Simulation summary

| formula | system | functional | remark | result |
|---|---|---|---|---|
| thermal ALD of Ru on Ru(0001) from Ru(PF3)5, then O3, then H2 | doses: 10 Pa for 2 s then 100 Pa for 10 s then 100 Pa for 10 s, with 5 s purges | a mean-field microkinetic model on optB88-vdW//rev-vdW-DF2 (worse than guessing on published processes) | this model missed its lab check; no growth of Ru, with solid RuO2 favoured; that may be false, as this functional puts deposition too far uphill | net Ru growth per cycle (100 °C) 0.00 atoms/nm² |
| thermal ALD of RuSi on Ru/Si-terminated CsCl-type RuSi(110) from Ru(acac)3, then SiH2Cl2 | doses: 10 Pa for 2 s then 100 Pa for 10 s, with 5 s purges, acac: acetylacetonate | a mean-field microkinetic model on rev-vdW-DF2 (worse than guessing on published processes) | this model missed its lab check; the model has no sink for the precursor's carbon, so any that stays limits growth; some by-products' volatility is assumed; saturation is unsure, as dense layers rebuild the surface; no growth of RuSi, with solid SiO2 favoured; that may be false, as this functional puts deposition too far uphill | net Ru growth per cycle (200 °C) 0.00 atoms/nm²; net Si growth per cycle (200 °C) 0.00 atoms/nm²; net Ru growth per cycle (300 °C) 0.0080 atoms/nm²; net Si growth per cycle (300 °C) 0.012 atoms/nm² |